First-principles data

YAlN2 (P3m1) / LDA / lowest optical phonon at the zone centre (negative if imaginary): 170.9 cm⁻¹ / mean electronic relative permittivity: 6.229 / long-wavelength refractive index (mean over directions): 2.496 / birefringence (extraordinary less ordinary index): -0.143